Computed values

PBEsol on HSE06 geometries run on wurtzite GaN (P63mc), Al on Ga's site next to B on Ga's site, charge +1, spin 1/2, about Cs symmetry, nucleus: Ga with 4 N at 1.93 to 2.05 Å, 5.23 Å from the atom with the most spin, mean of 2 alike finished: e²qQ/h for ⁶⁹Ga = 23.2 MHz, ∫(ρ↑ − ρ↓) dV over the atom's Voronoi cell = 0.001 electrons